Computed values

* a free-standing (111) film of 6 cation layers cut from brookite (Pbca) TiO2, indexed on a 9.2 × 5.4 × 5.1 Å cell, bare: r2SCAN+rVV10 (remark: not checked against measurements) ⟨d_bond⟩ in cation layer 1 from the surface (both faces averaged) 1.900 Å, ⟨d_bond⟩ in cation layer 2 from the surface (both faces averaged) 1.940 Å, ⟨d_bond⟩ in cation layer 3 from the surface (both faces averaged) 1.943 Å
* unsupported w-GaN(0001) film (P6_3mc, 6 cation layers), 2 each of Cl⁻ and H⁺ adsorbed on the positive and negative surfaces, respectively, per 2×2 cell of 35 Å²: r2SCAN+rVV10 (remark: not checked against measurements) average bond distance in metal layer 1 counting from the positively polarised surface 1.977 Å, average bond distance in metal layer 2 counting from the positively polarised surface 1.933 Å, average bond distance in metal layer 3 counting from the positively polarised surface 1.939 Å, average bond distance in metal layer 4 counting from the positively polarised surface 1.939 Å, average bond distance in metal layer 5 counting from the positively polarised surface 1.939 Å, average bond distance in metal layer 6 counting from the positively polarised surface 1.922 Å